CH₃NH₂* dissociation to CH₃NH* and H* on the Mo/N termination of β-Mo₂N(001)
functional: rev-vdW-DF2
N-H distance in the transition state (breaking bond): 1.48 Å
magnitude of the transition state's imaginary frequency (rigid slab): 1332 cm-1
net Bader charge on the adsorbate in the transition state: -0.41 e
zero-point correction to the forward barrier: -0.26 eV

TaN(101̄1) surface reaction Ta(NH₃)F₅* → Ta(NH₂)F₅* + H* (ε phase, N-terminated slab)
functional: rev-vdW-DF2
remark: the barrier may be far too high, as the path may not begin at the reactant's lowest pose
N-H distance in the transition state (breaking bond): 1.48 Å
magnitude of the transition state's imaginary frequency (rigid slab): 1311 cm-1
net Bader charge on the adsorbate in the transition state: -1.09 e
zero-point correction to the forward barrier: -0.24 eV

the reaction Ti(N(CH3)2)Cp(NH)* → Ti(N(CH3)2)CpN* + H* on N/Ti-terminated TiN(100)
functional: rev-vdW-DF2
N-H distance in the transition state (breaking bond): 1.40 Å
magnitude of the transition state's imaginary frequency (rigid slab): 1429 cm-1
net Bader charge on the adsorbate in the transition state: -0.29 e
zero-point correction to the forward barrier: -0.13 eV

NH* dissociation to H* and N* on the Ru(101̄1) surface
functional: rev-vdW-DF2
N-H distance in the transition state (breaking bond): 1.52 Å
magnitude of the transition state's imaginary frequency (rigid slab): 1093 cm-1
net Bader charge on the adsorbate in the transition state: -0.74 e
zero-point correction to the forward barrier: -0.17 eV

the reaction NH2* + O* → NH* + OH* on Ir(211)
functional: rev-vdW-DF2
remark: the barrier may be too low, as DFT didn't follow the whole path; a much lower path may exist
N-H distance in the transition state (breaking bond): 1.41 Å
H-O distance in the transition state (forming bond): 1.14 Å
magnitude of the transition state's imaginary frequency (rigid slab): 863 cm-1
net Bader charge on the adsorbate in the transition state: -0.86 e
zero-point correction to the forward barrier: -0.14 eV

(CH₃)₃CNH₂* → (CH₃)₃CNH* + H* on the Si-terminated Mo₅Si₃(110) surface
functional: rev-vdW-DF2
N-H distance in the transition state (breaking bond): 1.46 Å
magnitude of the transition state's imaginary frequency (rigid slab): 1200 cm-1
net Bader charge on the adsorbate in the transition state: -0.27 e
zero-point correction to the forward barrier: -0.17 eV

CHNH_ad → HCN_ad + H_ad on Al-terminated γ-TiAl (110)
functional: rev-vdW-DF2
N-H distance in the transition state (breaking bond): 1.38 Å
magnitude of the transition state's imaginary frequency (rigid slab): 1216 cm-1
net Bader charge on the adsorbate in the transition state: -2.37 e
zero-point correction to the forward barrier: -0.15 eV

surface reaction NH₃_ads → NH₂_ads + H_ads on Mo(110) with 8.0 × 10¹⁴ cm⁻² of preadsorbed O, periodic surface cell of 1.12 square nanometres
functional: rev-vdW-DF2
N-H distance in the transition state (breaking bond): 1.39 Å
magnitude of the transition state's imaginary frequency (rigid slab): 1316 cm-1
net Bader charge on the adsorbate in the transition state: -0.24 e
zero-point correction to the forward barrier: -0.17 eV

surface reaction NH₂_ads → NH_ads + H_ads on NiAl(110), Al/Ni termination
functional: rev-vdW-DF2
N-H distance in the transition state (breaking bond): 1.41 Å
magnitude of the transition state's imaginary frequency (rigid slab): 1155 cm-1
net Bader charge on the adsorbate in the transition state: -1.14 e
zero-point correction to the forward barrier: -0.21 eV

H-transfer step from adsorbed NH₃ to the Pt(111) surface, NH₃* → NH₂* + H*
functional: rev-vdW-DF2
N-H distance in the transition state (breaking bond): 1.88 Å
magnitude of the transition state's imaginary frequency (rigid slab): 387 cm-1
net Bader charge on the adsorbate in the transition state: -0.02 e
zero-point correction to the forward barrier: -0.21 eV

surface reaction NH₃(ads) + Cl(ads) → NH₂(ads) + HCl(ads) on Si-terminated IrSi(011) (lattice parameters b < a < c)
functional: rev-vdW-DF2
N-H distance in the transition state (breaking bond): 2.76 Å
H-Cl distance in the transition state (forming bond): 1.30 Å
magnitude of the transition state's imaginary frequency (rigid slab): 256 cm-1
net Bader charge on the adsorbate in the transition state: -0.74 e
zero-point correction to the forward barrier: -0.19 eV

elementary step NH₃* + I* → NH₂* + HI* on Al/Co-terminated CoAl(110)
functional: rev-vdW-DF2
N-H distance in the transition state (breaking bond): 1.86 Å
H-I distance in the transition state (forming bond): 1.73 Å
magnitude of the transition state's imaginary frequency (rigid slab): 207 cm-1
net Bader charge on the adsorbate in the transition state: -0.57 e
zero-point correction to the forward barrier: -0.19 eV

N2H4* dissociation to NH2NH* + H* on Cl/Rh(111) with 6.0 Cl atoms/nm², surface cell area 1.01 nm²
functional: rev-vdW-DF2
N-H distance in the transition state (breaking bond): 1.57 Å
magnitude of the transition state's imaginary frequency (rigid slab): 910 cm-1
net Bader charge on the adsorbate in the transition state: 0.09 e
zero-point correction to the forward barrier: -0.25 eV

surface reaction CCNH₂_ads → CCNH_ads + H_ads on NiSi(111), Ni/Si termination
functional: rev-vdW-DF2
N-H distance in the transition state (breaking bond): 1.61 Å
magnitude of the transition state's imaginary frequency (rigid slab): 670 cm-1
net Bader charge on the adsorbate in the transition state: -2.21 e
zero-point correction to the forward barrier: -0.22 eV